Calculated properties

Within r2SCAN+rVV10, a-Hf–Zr–La–O–N (31.3 at.% Hf, 3.8 at.% Zr, 3.1 at.% La, 35.9 at.% O and 26 at.% N) (remark: a learned potential made the glass) is found to have a density of 9.208 g/cc, a modulus of elasticity of 159 GPa, an avg. CN of cations of 6.02, an average distance between bonded atoms of 2.171 Å and a formation energy per atom (E_form) of -2.85 eV atom⁻¹.
Within r2SCAN with HSE06's shift, a-Zr–Ti–Al–O (19.3 at.% Zr, 7.9 at.% Ti, 7.3 at.% Al and 65.5 at.% O) (remark: a learned potential made the glass) is found to have a computed optical gap E_opt from Tauc extrapolation of 4.54 eV and a n (λ = 633 nm) of 2.142.